r2SCAN+rVV10 run on hydroxylated α-cristobalite SiO2(101) with 4.9 single silanols per nm², reaction O-Ge(OEt)3* + Sb(SiMe3)3 → O-Ge(OEt)2(Sb(SiMe3)2)* + SiMe3(OEt) (ligand swap with a co-reactant; following O-H* + Ge(OEt)4 → O-Ge(OEt)3* + EtOH; the grafted Ge is bonded to one O of the surface), 1.63 nm² cell finished: transition-state interatomic distance of the Ge–Sb bond made in the reaction = 2.61 Å, transition-state interatomic distance of the Si–O bond made in the reaction = 2.08 Å, TS bond length of the Sb–Si bond that is cleaved = 2.67 Å, TS bond length of the Ge–O bond that is cleaved = 2.14 Å, lower bound on ν‡ (imaginary mode, absolute value) = 109 cm^-1